Calculated properties

compound	symmetry	case	functional	result
CuAl2-type iron digermanide	-	ε$_{biax}$ = +2.4% in the (110) plane	SevenNet-0 (machine-learned potential)	atomic volume 14.7 A^3/atom
Al1 As1 Ga2 P2	P3m1, no. 156	ε$_{biax}$ = +2.4% in the (0001) plane	r²SCAN+D3(BJ)	calculated min. direct gap 1.506 eV